Computed values

1. Dy-doped rocksalt GaN with 8.33% of the cation sites substituted, stress-free, one quasi-random Ga44Dy4N48 cell: DFT-LDA (remark: not checked against measurements) a lattice parameter 4.254 angstrom
2. hexagonal GaN, Ge on the Ga site paired with P on the N site (GeGa–PN), charge +1: r2SCAN meta-GGA (remark: such values missed their lab check, which had only other elements) average change in gallium 2p binding energy from its perfect-crystal value for 3 atoms 2.8 Å from the defect center (initial-state approximation) 0.53 eV, Ga 2p binding energy shift relative to defect-free bulk in the initial-state approximation (single atom 3.0 Å from the defect centre) 0.61 eV, average change in gallium 2p binding energy from its perfect-crystal value for 4 atoms 3.3 Å from the defect center (initial-state approximation) 0.52 eV, average change in gallium 2p binding energy from its perfect-crystal value for 2 atoms 3.8 Å from the defect center (initial-state approximation) 0.46 eV, average change in gallium 2p binding energy from its perfect-crystal value for 2 atoms 4.0 Å from the defect center (initial-state approximation) 0.43 eV
3. amorphous TiO2 with 4.1 OH per 100 Å² of surface, reaction [C6H5N]H* + Hf(NMe2)4 → [C6H5N]Hf(NMe2)3* + HNMe2 (Hf(NMe2)4 = tetrakis(dimethylamido)hafnium) at a full inhibitor layer of aniline (bound by aniline + OH* → C6H6N* + H2O; 2.7 per nm²), 1.46 nm² cell: optB88-vdW//r2SCAN+rVV10 (remark: not checked against measurements; one patch of a glass that a learned potential made) saddle-point energy relative to the isolated reactants -0.75 eV, surface reaction barrier starting from the adsorbed state 1.74 eV, ΔE, separated reactants → adsorbed products -1.80 eV, reaction energy to the fully separated products, referenced to the separated reactants -1.05 eV
4. BN (F-43m), vacancy of B next to a vacancy of N, charge +2, spin 1, about C3v symmetry, nucleus: N with 4 B at 1.56 to 1.58 Å, 2.47 Å from the atom with the most spin, mean of 6 alike: DD-PBE0 on HSE06 geometries ¹⁴N Fermi contact hyperfine constant 2.86 MHz, ¹⁴N dipolar HFCC A_dip (A∥ = A_iso + 2A_dip) 1.14 MHz, e²Qq/h (¹⁴N) 0.28 MHz, ∫(ρ↑ − ρ↓) dV over the atom's Voronoi cell 0.035 electrons
5. SiH2Br2* → SiH2Br* + Br* on the Si-terminated (10-11) surface of hexagonal MoSi2: r2SCAN+rVV10//rev-vdW-DF2 (remark: the same calculation in rev-vdW-DF2 missed its lab check; the saddle is mainly another motion than the bond's breaking; further bonds break past the saddle) activation barrier relative to the adsorbed reactant 0.25 eV, transition-state energy relative to the gas-phase reactant -0.24 eV
6. Ti(N(CH3)2)(NH2)Cp adsorbed on N/Ti-terminated TiN(100): rev-vdW-DF2 (remark: this method missed its lab check) energy of formation from Ti(s), CH4(g), NH3(g) and H2(g) 3.43 eV
7. a-InGaZnO (In:Ga:Zn = 5:1:3), O atom (neighbours Ga at 1.84 Å (which has 4 O), Zn at 2.00 Å (4 O), In at 2.20 Å (6 O), In at 2.44 Å (6 O)), defect-free, quenched sample 2, 1 eV broadening, energy scale calibrated to ZnO's measured peak: r2SCAN with a full core hole (remark: such values missed their lab check; a learned potential made the glass) leading-edge position of the O K-edge XAS at σ_abs = 0.25 Mb 532.14 eV, center of gravity of the O K-edge absorption from 528 to 548 eV 538.37 eV, X-ray absorption peak energy E_p (O K edge, 1st of 3 peaks) 533.7 eV, O K-edge photoabsorption peak location (no. 2 of 3) 537.4 eV, O K-edge XANES peak position (peak 3 of 3) 547.1 eV
8. gaseous CuI⁻, doublet, anion of: copper monoiodide: ωB97X-D3(BJ) Hirshfeld charge on Cu -0.40 e, Hirshfeld charge on I -0.60 e, Hirshfeld spin population ρ_spin(Cu) 0.90, Hirshfeld spin population ρ_spin(I) 0.10